Relaxed structures from a DFT study of an In vacancy near the interface of Al2O3 on cation-terminated In0.5Ga0.5As(001)

They can include metastable forms and reference structures, such as a clean host or a free molecule. Learned potentials proposed many of the starting structures, and made any amorphous part.

A periodic cell (Al58As48Ga28H2In27O98, charge -1), relaxed in r2SCAN:
261
Lattice="11.849 0 0 0 11.7451 0 0.4268 0.5867 31.418" pbc="T T T"
O 1.562 9.967 0.03
Ga 9.06 3.053 0.091
O 7.847 10.442 0.175
In 11.504 6.676 0.276
In 6.142 11.718 0.531
Ga 2.829 9.078 0.972
Ga 9.039 9.281 1.021
As 10.355 4.645 1.594
As 7.656 1.754 1.699
As 2.386 2.244 1.738
As 10.695 10.861 1.721
As 7.58 7.413 1.788
As 3.951 4.198 1.88
As 1.565 7.327 2.001
As 4.383 10.595 2.051
In 0.258 3.147 3.056
Ga 9.107 0.216 3.174
In 5.961 3.206 3.218
Ga 8.992 5.983 3.219
In 0.079 9.169 3.248
In 5.937 8.911 3.297
Ga 3.112 0.519 3.399
Ga 2.955 5.786 3.445
As 10.392 1.778 4.63
As 7.643 10.454 4.637
As 7.61 4.601 4.72
As 4.31 7.468 4.741
As 10.341 7.56 4.668
As 1.75 10.589 4.72
As 4.577 1.728 4.921
As 1.533 4.515 4.934
In 11.93 0.266 6.136
Ga 9.02 3.161 6.149
Ga 8.972 9.006 6.127
In 6.013 6.09 6.179
In 11.867 6.144 6.245
Ga 3.043 9.064 6.175
In 6.104 11.859 6.234
Ga 3.067 3.131 6.274
As 10.335 10.504 7.605
As 1.679 1.663 7.704
As 7.673 1.675 7.654
As 4.427 4.639 7.691
As 10.305 4.628 7.697
As 1.682 7.601 7.667
As 7.608 7.574 7.654
As 4.426 10.467 7.695
Ga 3.053 0.203 9.129
Ga 9.015 0.214 9.111
In 6.045 3.148 9.1
In 11.935 3.163 9.132
Ga 3.056 6.119 9.104
Ga 8.953 6.103 9.12
In 11.911 9.057 9.105
In 6.012 9.009 9.151
As 4.425 1.699 10.579
As 10.356 1.678 10.619
As 7.61 4.645 10.602
As 1.676 4.676 10.579
As 4.419 7.529 10.621
As 10.341 7.554 10.593
As 1.659 10.506 10.597
As 7.63 10.499 10.587
In 6.064 0.269 12.034
Ga 3.047 3.199 11.993
Ga 8.998 3.191 12.034
Ga 3.006 9.002 11.998
Ga 8.969 9.009 12.038
In 6.042 6.098 12.107
In 11.944 6.114 12.093
In 11.945 11.967 12.105
As 4.402 10.479 13.372
As 1.67 1.8 13.498
As 7.636 1.779 13.516
As 4.411 4.615 13.52
As 10.313 10.454 13.523
As 10.367 4.612 13.569
As 1.667 7.612 13.579
As 7.66 7.557 13.594
Ga 3.084 11.997 14.75
Ga 3.056 6.093 14.947
In 5.997 9.115 14.899
Ga 8.998 12.012 14.907
In 5.977 3.162 15.024
In 11.942 3.189 15.117
Ga 9.025 6.042 15.072
In 11.808 8.965 15.079
As 1.607 10.691 16.207
As 7.461 10.747 16.32
As 4.497 1.448 16.351
As 4.505 7.546 16.387
As 10.375 1.558 16.521
As 7.651 4.521 16.54
As 1.773 4.691 16.502
As 10.378 7.419 16.7
Ga 2.913 9.053 17.397
Ga 8.767 9.106 17.508
Ga 3.078 2.9 17.634
In 6.432 6.438 17.785
In 0.441 0.467 18.034
Ga 8.887 2.816 18.011
O 1.543 7.999 18.145
In 6.093 0.393 18.282
In 0.498 6.187 18.293
O 7.39 8.155 18.406
O 1.635 2.108 18.599
O 7.855 1.498 18.942
O 4.349 3.329 18.95
H 9.655 3.692 19.037
O 2.823 10.042 19.077
O 8.758 10.172 19.132
O 3.379 6.019 19.496
O 4.356 0.709 19.625
Al 1.369 8.998 19.566
O 5.734 10.246 19.681
O 0.737 4.617 19.759
Al 4.593 4.843 19.78
O 6.089 5.827 19.784
Al 7.232 9.303 19.76
O 11.512 9.334 19.804
O 11.698 11.757 19.985
Al 1.169 2.953 20.072
Al 10.216 10.649 20.125
Al 4.052 10.794 20.143
O 11.818 6.958 20.459
Al 4.386 2.258 20.584
Al 8.033 1.484 20.757
O 11.49 2.499 20.833
O 6.29 2.221 20.916
O 2.296 8.336 20.923
Al 3.113 6.821 20.974
O 9.601 0.497 21.124
O 2.619 2.942 21.087
Al 0.484 5.511 21.237
O 7.224 8.22 21.204
Al 6.227 6.72 21.34
Al 11.039 8.34 21.317
O 4.768 4.044 21.379
O 9.635 9.549 21.412
O 8.591 3.106 21.513
Al 11.461 0.845 21.651
O 3.217 10.642 21.797
Al 10.323 3.283 21.95
Al 6.737 3.713 21.915
O 7.365 11.948 21.935
O 2.147 5.672 21.982
O 4.574 6.924 21.954
O 4.31 1.231 22.206
O 10.993 4.908 22.236
O 1.277 0.949 22.422
Al 3.097 4.094 22.43
O 6.95 5.464 22.36
Al 2.189 9.263 22.444
O 9.934 7.393 22.456
Al 8.538 8.566 22.488
O 0.375 9.048 22.493
Al 5.998 1.116 22.609
Al 9.014 11.498 22.806
Al 2.89 12.11 22.853
O 10.903 11.439 23.041
O 11.032 2.322 23.266
O 6.54 2.721 23.367
Al 10.287 6.022 23.478
O 1.633 3.765 23.595
O 2.939 8.126 23.595
O 4.194 4.752 23.713
O 8.571 9.977 23.657
Al 1.062 2.085 23.824
Al 3.874 6.583 23.773
Al 11.824 10.188 23.806
O 7.71 7.705 23.851
O 8.876 1.151 23.961
O 1.81 10.332 24.046
Al 7.26 6.032 24.058
O 8.949 5.209 24.24
O 6.179 0.492 24.38
O 2.804 1.28 24.412
O 11.717 6.362 24.484
Al 7.375 1.786 24.584
O 5.391 6.903 24.619
Al 1.185 5.14 24.693
Al 10.321 1.72 24.925
Al 8.261 8.929 25.098
Al 2.418 8.966 25.069
Al 5.083 4.551 25.23
O 6.809 4.786 25.231
O 2.629 6.023 25.157
O 10.961 9.492 25.171
O 12.11 1.603 25.316
O 6.39 9.589 25.437
Al 8.527 4.178 25.726
O 10.225 3.395 25.766
O 9.429 7.565 25.782
Al 11.389 7.756 25.799
Al 5.423 8.18 25.838
Al 3.682 1.44 25.946
Al 6.082 11.278 25.855
O 7.858 2.524 26.037
O 4.629 2.994 26.029
O 1.248 8.357 26.195
O 3.753 8.721 26.178
O 9.796 0.554 26.331
O 1.104 4.331 26.278
O 8.6 9.817 26.628
Al 10.315 10.54 26.617
O 4.578 11.801 26.581
O 4.6 5.439 26.761
O 12.168 11.109 26.801
Al 0.735 1.027 26.89
Al 2.687 5.258 26.877
Al 11.457 3.657 26.998
O 6.599 7.62 27.116
O 2.396 1.473 27.206
O 11.209 6.651 27.199
O 6.984 12.002 27.241
O 8.65 5.072 27.274
Al 9.448 6.625 27.287
Al 8.462 1.296 27.437
Al 2.633 8.108 27.59
Al 4.878 3.634 27.771
Al 7.398 9.213 27.839
O 1.946 6.479 27.917
O 11.629 2.11 27.951
Al 5.611 6.395 28.123
O 10.824 9.516 28.11
O 3.185 4.092 28.179
O 4.187 7.549 28.41
O 5.821 9.896 28.414
Al 0.505 10.339 28.373
O 11.411 4.525 28.522
O 6.2 4.672 28.492
Al 5.423 11.938 28.453
O 4.8 2.05 28.556
O 8.401 2.622 28.565
Al 12.203 6.153 28.649
O 2.048 9.494 28.63
Al 7.939 4.23 28.73
Al 3.057 1.647 28.87
O 9.075 7.196 28.9
O 9.382 12.094 28.96
O 8.368 9.524 29.297
O 3.68 11.774 29.28
Al 10.899 1.145 29.371
Al 10.118 8.553 29.429
O 12.207 11.73 29.396
Al 5.134 8.611 29.463
O 6.23 7.225 29.717
O 11.698 7.48 29.662
Al 12.211 3.53 29.789
O 1.949 2.639 29.869
Al 8.167 11.178 29.854
O 6.579 12 29.872
Ga 2.84 4.4 30.017
Al 2.845 10.415 29.971
O 1.145 5.109 30.255
O 8.459 4.784 30.365
O 10.864 2.601 30.515
H 4.123 4.823 30.698
O 4.136 9.332 30.657
In 7.976 6.852 30.769
O 10.255 8.717 31.196

A periodic cell (Al58As48Ga28H2In27O98, charge -1), relaxed in r2SCAN:
261
Lattice="11.849 0 0 0 11.7451 0 0.4268 0.5867 31.418" pbc="T T T"
Ga 9.062 3.071 0.045
In 11.414 6.489 0.247
O 7.921 10.572 0.179
Ga 1.93 2.818 0.26
In 6.129 11.714 0.526
Ga 2.877 9.131 0.844
H 3.68 3.842 0.897
Ga 9.097 9.32 0.892
As 4.678 4.883 1.579
As 7.688 1.726 1.662
As 10.234 4.63 1.685
As 1.211 1.093 1.773
As 1.55 7.377 1.807
As 7.613 7.5 1.824
As 10.735 10.882 1.805
As 4.406 10.558 2.053
In 0.057 3.068 3.108
In 6.046 3.199 3.113
Ga 9.105 0.239 3.219
Ga 3.039 6.028 3.208
In 0.076 9.083 3.242
Ga 8.918 6.007 3.272
In 5.997 8.942 3.326
Ga 2.928 0.29 3.365
As 1.679 4.53 4.628
As 4.434 1.757 4.661
As 4.339 7.517 4.736
As 10.325 7.539 4.673
As 7.654 10.495 4.656
As 10.29 1.779 4.757
As 7.559 4.59 4.754
As 1.684 10.453 4.808
In 6.017 0.213 6.099
In 0.107 6.07 6.093
Ga 8.977 9.021 6.139
In 11.898 0.246 6.154
Ga 3.056 3.159 6.154
Ga 8.94 3.172 6.229
In 5.98 6.087 6.19
Ga 3.035 9.011 6.233
As 1.685 1.696 7.627
As 10.348 4.646 7.635
As 7.597 7.581 7.629
As 4.43 10.512 7.633
As 10.317 10.497 7.629
As 7.575 1.672 7.655
As 4.387 4.619 7.656
As 1.659 7.531 7.651
Ga 3.049 0.231 9.082
Ga 8.963 0.213 9.097
In 5.999 3.163 9.115
In 11.935 3.163 9.1
Ga 3.035 6.088 9.103
Ga 8.984 6.121 9.076
In 6.008 9.046 9.112
In 11.907 9.028 9.089
As 1.658 10.515 10.542
As 4.397 1.701 10.577
As 10.337 1.684 10.571
As 1.659 4.662 10.577
As 7.618 4.664 10.552
As 4.415 7.542 10.569
As 10.336 7.554 10.587
As 7.611 10.501 10.586
In 6.049 0.277 12.031
Ga 3.031 3.198 11.999
Ga 8.992 3.204 12.003
Ga 3.005 9.014 11.962
Ga 8.962 9.013 12.032
In 11.935 0.224 12.062
In 6.047 6.119 12.069
In 11.938 6.114 12.091
As 4.392 10.481 13.357
As 1.651 1.795 13.481
As 7.632 1.795 13.49
As 4.415 4.631 13.487
As 10.315 10.463 13.497
As 10.357 4.614 13.552
As 1.668 7.625 13.55
As 7.653 7.562 13.579
Ga 3.076 12.002 14.739
Ga 8.998 0.279 14.882
Ga 3.059 6.106 14.927
In 5.994 9.125 14.889
In 5.974 3.178 15.009
In 11.936 3.197 15.108
Ga 9.022 6.05 15.064
In 11.811 8.975 15.063
As 1.61 10.695 16.197
As 4.496 1.458 16.33
As 7.462 10.763 16.294
As 4.507 7.55 16.372
As 10.373 1.563 16.499
As 7.649 4.531 16.528
As 1.776 4.7 16.484
As 10.385 7.425 16.68
Ga 2.919 9.058 17.387
Ga 8.773 9.118 17.479
Ga 3.084 2.909 17.628
In 6.431 6.444 17.786
In 0.447 0.481 18.017
Ga 8.889 2.817 18
O 1.547 8.007 18.13
In 6.096 0.404 18.276
In 0.516 6.191 18.299
O 7.39 8.171 18.369
O 1.633 2.126 18.584
O 7.861 1.5 18.923
O 4.358 3.338 18.933
H 9.665 3.699 19.012
O 2.837 10.04 19.061
O 8.768 10.181 19.097
O 3.39 6.024 19.488
O 4.355 0.718 19.599
Al 1.38 8.999 19.56
Al 7.244 9.311 19.735
O 5.75 10.266 19.652
O 0.747 4.627 19.757
Al 4.603 4.845 19.776
O 6.095 5.837 19.778
O 11.528 9.351 19.793
O 11.697 11.776 19.955
Al 1.179 2.962 20.072
Al 10.218 10.66 20.107
Al 4.062 10.803 20.128
O 11.829 6.971 20.445
Al 4.407 2.256 20.583
Al 8.033 1.492 20.747
O 11.496 2.514 20.83
O 6.302 2.229 20.89
O 2.306 8.333 20.913
Al 3.129 6.821 20.973
O 9.601 0.504 21.096
O 2.632 2.94 21.08
Al 0.488 5.525 21.239
O 7.231 8.225 21.166
Al 6.237 6.727 21.344
Al 11.044 8.354 21.306
O 4.777 4.041 21.368
O 9.633 9.547 21.376
O 8.6 3.109 21.501
Al 11.467 0.857 21.626
O 3.224 10.64 21.772
Al 6.746 3.704 21.911
O 7.373 11.952 21.926
Al 10.327 3.298 21.956
O 2.156 5.675 21.971
O 4.585 6.938 21.954
O 4.334 1.207 22.186
O 10.987 4.926 22.222
O 6.959 5.456 22.349
O 1.284 0.952 22.403
Al 3.106 4.096 22.426
O 9.936 7.406 22.438
Al 2.202 9.263 22.432
Al 8.538 8.572 22.466
O 0.385 9.069 22.48
Al 6.01 1.093 22.639
Al 9.021 11.517 22.796
Al 2.898 12.105 22.841
O 10.909 11.454 22.995
O 11.041 2.347 23.273
O 6.557 2.705 23.356
Al 10.3 6.052 23.478
O 1.646 3.771 23.593
O 2.929 8.124 23.597
O 8.591 9.986 23.628
O 4.201 4.764 23.691
Al 1.072 2.09 23.809
Al 3.858 6.583 23.79
O 7.646 7.718 23.793
Al 11.854 10.238 23.777
O 8.892 1.162 23.959
Al 7.277 6.03 24.043
O 1.843 10.359 24.021
O 8.972 5.202 24.232
O 6.21 0.479 24.406
O 2.833 1.292 24.381
O 11.784 6.388 24.409
Al 7.386 1.787 24.597
Al 1.223 5.147 24.701
O 5.357 6.867 24.665
Al 10.336 1.727 24.941
Al 2.442 8.998 25.065
Al 8.208 8.972 25.064
Al 5.082 4.619 25.226
O 6.826 4.805 25.235
O 2.666 5.996 25.203
O 11.03 9.56 25.162
O 12.127 1.559 25.284
O 6.397 9.591 25.361
O 9.482 7.596 25.526
Al 8.558 4.182 25.723
Al 11.426 7.806 25.668
O 10.27 3.405 25.811
Al 5.448 8.198 25.847
Al 3.739 1.469 25.903
Al 6.143 11.256 25.914
O 7.9 2.546 26.027
O 4.689 3.021 25.975
O 1.273 8.355 26.177
O 3.774 8.768 26.174
O 9.805 0.556 26.331
O 1.096 4.346 26.283
O 8.627 9.756 26.644
Al 10.33 10.534 26.641
O 4.63 11.839 26.588
O 4.581 5.408 26.835
Al 0.789 1.043 26.866
O 12.179 11.139 26.874
Al 2.68 5.159 26.981
O 11.155 6.631 27.014
Al 9.388 6.709 27.047
O 6.61 7.526 27.048
O 2.438 1.518 27.144
Al 11.497 3.668 27.059
O 8.701 5.117 27.248
O 7.012 12.091 27.258
Al 8.498 1.359 27.446
Al 2.663 8.143 27.586
Al 4.907 3.713 27.739
O 11.674 2.113 27.948
O 1.958 6.495 27.94
Al 7.656 8.924 28.011
Al 5.614 6.422 28.109
O 10.871 9.472 28.128
O 3.171 3.874 28.159
Al 12.138 6.272 28.392
O 4.208 7.595 28.395
O 6.062 9.782 28.369
Al 0.489 10.37 28.445
Al 5.451 12.131 28.42
O 4.963 2.155 28.53
O 8.474 2.738 28.544
O 6.223 4.74 28.525
O 8.886 7.532 28.462
O 11.703 4.575 28.603
O 2.069 9.549 28.64
Al 7.955 4.331 28.723
Al 3.135 1.998 28.757
O 9.363 12.194 28.939
O 3.713 11.98 29.205
Al 10.903 1.192 29.359
Al 10.038 8.545 29.431
Al 5.191 8.675 29.4
O 8.502 9.619 29.445
O 12.107 11.704 29.512
O 11.498 7.251 29.641
O 6.238 7.249 29.724
Al 8.173 11.258 29.833
Al 0.474 3.566 29.915
Al 2.91 10.606 29.883
O 6.564 12.027 29.883
O 1.937 2.499 30.004
O 8.372 4.842 30.425
O 10.852 2.659 30.488
O 4.198 9.474 30.558
O 1.131 4.683 31.121
O 10.405 8.744 31.188
In 7.165 6.408 31.35
O 2.095 10.733 31.4

A periodic cell (Al58As48Ga28H2In27O98, charge +2, net moment 1 μB), relaxed in r2SCAN:
261
Lattice="11.849 0 0 0 11.7451 0 0.4268 0.5867 31.418" pbc="T T T"
In 6.603 5.693 0.014
Ga 2.875 3.467 0.145
Ga 9.132 3.268 0.206
O 7.844 10.584 0.157
In 11.321 6.664 0.312
In 6.111 0.097 0.434
Ga 8.889 9.236 0.884
Ga 2.999 9.275 0.907
As 4.407 4.838 1.474
As 7.645 1.851 1.629
As 1.551 7.559 1.743
As 10.475 4.638 1.757
As 7.508 7.436 1.823
As 10.419 10.662 2.063
As 4.328 10.876 2.057
In 0.51 2.79 3.055
In 5.918 3.279 3.068
Ga 3.039 6.145 3.166
Ga 8.982 0.457 3.267
Ga 8.968 6.031 3.27
In 5.939 9.085 3.287
Ga 2.704 0.648 3.365
In 0.167 9.1 3.39
As 1.694 4.638 4.581
As 7.624 10.584 4.627
As 4.406 1.859 4.684
As 10.383 1.896 4.655
As 7.523 4.644 4.671
As 4.325 7.623 4.685
As 10.293 7.595 4.684
As 1.696 10.63 4.798
In 5.987 0.292 6.119
In 0.097 6.115 6.104
In 5.986 6.175 6.149
Ga 8.956 9.112 6.146
In 11.854 0.336 6.193
Ga 3.071 3.31 6.168
Ga 8.952 3.254 6.153
Ga 3.037 9.113 6.218
As 1.683 1.803 7.593
As 7.603 1.751 7.593
As 4.414 4.728 7.647
As 10.324 4.7 7.606
As 1.655 7.613 7.605
As 7.584 7.657 7.599
As 4.418 10.579 7.628
As 10.3 10.561 7.624
Ga 3.028 0.32 9.071
Ga 8.95 0.285 9.093
In 6.017 3.232 9.092
In 11.927 3.228 9.103
Ga 3.037 6.177 9.094
Ga 8.972 6.187 9.063
In 5.998 9.109 9.118
In 11.904 9.087 9.087
As 4.405 1.766 10.54
As 1.657 4.737 10.547
As 7.619 4.726 10.533
As 1.653 10.582 10.516
As 10.329 1.742 10.555
As 4.409 7.605 10.561
As 10.33 7.607 10.562
As 7.604 10.568 10.566
In 6.036 0.332 12.024
Ga 3.026 3.255 11.975
Ga 8.985 3.257 11.998
Ga 2.995 9.075 11.955
Ga 8.953 9.065 12.017
In 11.925 0.276 12.057
In 6.038 6.167 12.065
In 11.93 6.167 12.084
As 4.389 10.527 13.341
As 1.652 1.842 13.457
As 7.625 1.84 13.473
As 4.408 4.673 13.467
As 10.354 4.659 13.534
As 1.662 7.675 13.532
As 10.308 10.504 13.48
As 7.648 7.611 13.56
Ga 3.068 0.295 14.726
Ga 8.987 0.315 14.87
Ga 3.05 6.145 14.912
In 5.98 9.159 14.883
In 5.963 3.216 14.998
In 11.929 3.233 15.091
Ga 9.015 6.086 15.051
In 11.8 9.012 15.055
As 1.615 10.714 16.184
As 4.499 1.48 16.311
As 7.465 10.779 16.288
As 4.498 7.576 16.362
As 10.371 1.592 16.476
As 7.649 4.555 16.509
As 1.773 4.725 16.464
As 10.381 7.449 16.667
Ga 2.903 9.067 17.39
Ga 8.761 9.124 17.479
Ga 3.074 2.921 17.6
In 6.423 6.457 17.769
In 0.437 0.492 17.986
Ga 8.887 2.833 17.984
O 1.535 8.012 18.139
In 6.095 0.403 18.259
In 0.506 6.197 18.287
O 7.381 8.175 18.372
O 1.628 2.133 18.56
O 7.869 1.502 18.907
O 4.347 3.338 18.918
H 9.654 3.715 19.006
O 2.825 10.035 19.073
O 8.763 10.169 19.11
O 3.387 6.029 19.491
O 4.352 0.708 19.583
Al 1.375 8.994 19.576
O 0.749 4.629 19.749
Al 7.236 9.305 19.743
O 5.744 10.258 19.667
Al 4.601 4.848 19.754
O 6.092 5.839 19.77
O 11.522 9.336 19.823
O 11.69 11.76 19.924
Al 1.174 2.961 20.048
Al 10.217 10.636 20.1
Al 4.06 10.793 20.125
Al 4.397 2.259 20.54
O 11.825 6.966 20.464
Al 8.056 1.48 20.722
O 11.503 2.498 20.824
O 6.306 2.205 20.88
O 2.303 8.332 20.938
Al 3.13 6.822 20.974
O 9.619 0.493 21.103
O 2.625 2.933 21.066
Al 0.498 5.518 21.233
O 7.231 8.216 21.185
O 4.786 4.035 21.346
Al 6.236 6.719 21.333
Al 11.041 8.343 21.324
O 9.628 9.551 21.409
O 8.604 3.1 21.487
Al 11.468 0.825 21.586
O 3.222 10.632 21.795
Al 10.332 3.287 21.933
Al 6.743 3.701 21.873
O 7.39 11.94 21.908
O 2.165 5.669 21.986
O 4.587 6.934 21.973
O 4.332 1.229 22.154
O 10.999 4.912 22.221
O 6.966 5.446 22.342
O 1.27 0.927 22.383
Al 3.11 4.075 22.406
O 9.935 7.397 22.477
Al 8.53 8.555 22.479
O 0.376 9.054 22.507
Al 2.195 9.253 22.461
Al 6.019 1.112 22.558
Al 9.021 11.493 22.785
Al 2.907 12.132 22.785
O 10.903 11.459 23.034
O 11.041 2.364 23.28
O 6.552 2.719 23.333
Al 10.321 6.018 23.474
O 1.65 3.745 23.596
O 2.915 8.088 23.629
O 4.19 4.744 23.677
O 8.583 9.967 23.659
Al 1.059 2.067 23.784
Al 3.85 6.552 23.752
O 7.638 7.681 23.833
Al 11.841 10.218 23.798
O 8.874 1.164 23.954
Al 7.307 5.976 24.028
O 1.815 10.308 24.084
O 8.986 5.176 24.248
O 6.194 0.478 24.339
O 2.812 1.283 24.343
O 11.791 6.34 24.451
Al 7.36 1.791 24.555
Al 1.249 5.103 24.711
O 5.31 6.767 24.73
Al 10.348 1.699 24.882
Al 8.209 8.936 25.073
Al 2.423 8.952 25.094
Al 5.048 4.678 25.236
O 11.057 9.536 25.221
O 12.117 1.505 25.269
O 6.82 4.78 25.255
O 2.688 5.929 25.269
O 6.373 9.537 25.368
O 9.508 7.566 25.57
Al 8.55 4.149 25.715
Al 11.429 7.742 25.7
O 10.251 3.368 25.834
Al 6.087 11.223 25.784
Al 3.702 1.46 25.853
Al 5.431 8.14 25.852
O 4.604 3.047 25.982
O 7.844 2.506 26.053
O 1.271 8.291 26.241
O 3.763 8.703 26.212
O 9.791 0.497 26.281
O 1.113 4.275 26.303
O 4.601 11.81 26.507
O 8.609 9.711 26.669
Al 10.314 10.488 26.651
Al 0.729 1.055 26.87
O 4.545 5.34 26.949
Al 2.656 5.063 27.034
O 12.138 11.159 27.027
O 2.403 1.479 27.124
Al 11.491 3.696 27.069
O 11.161 6.513 27.063
Al 9.395 6.66 27.066
O 6.57 7.49 27.091
O 6.982 11.998 27.169
Al 8.451 1.236 27.282
O 8.708 5.063 27.265
Al 2.673 8.018 27.572
Al 4.889 3.646 27.748
O 11.551 2.1 27.937
O 1.961 6.408 28.002
Al 7.627 8.876 28.007
Al 5.611 6.346 28.144
O 10.85 9.399 28.142
O 3.134 3.762 28.318
Al 5.481 12.045 28.318
O 4.978 2.059 28.457
O 8.768 2.727 28.504
O 6.264 4.626 28.532
Al 12.142 6.21 28.466
O 4.195 7.537 28.464
O 8.859 7.477 28.472
O 6.032 9.745 28.453
Al 0.482 10.23 28.461
Al 3.163 1.869 28.717
Al 8.006 4.309 28.742
O 11.852 4.481 28.71
O 2.066 9.433 28.661
O 9.303 12.146 28.874
Al 10.213 1.872 29.128
O 3.772 11.86 29.082
Al 9.99 8.498 29.433
Al 5.219 8.572 29.458
O 8.472 9.57 29.454
O 11.468 7.218 29.683
Al 3.096 10.437 29.696
O 12.065 11.438 29.749
O 6.238 7.146 29.754
Al 8.137 11.211 29.81
O 6.574 12.058 29.806
O 1.717 1.905 29.915
Al 0.666 3.435 30.02
O 8.37 4.802 30.448
O 10.847 2.774 30.547
O 4.195 9.399 30.623
As 0.983 12.257 31.05
H 3.991 2.732 31.096
O 1.596 4.407 31.139
O 10.38 8.814 31.175
O 2.269 11.005 31.183
